mono-F-terminated Si(100)-(2×1) (one F bonded to each dimer atom), etch step (*Si)SiF3 + H(g) → *Si• + SiHF3(g) (H• breaking the last Si-Si back bond; once the site has reacted with 2 F2), 1.18 nm² surface cell / HSE06-D3(BJ)//r²SCAN+rVV10 with a CCSD(T) cluster correction (remark: not checked against measurements) / pre-reaction adsorption energy, negative for a bound state -0.01 eV / E_rxn, isolated reactants to isolated products -1.80 eV / ΔE_rxn (separated reactants → adsorbed products, before desorption) -2.21 eV / product desorption energy 0.41 eV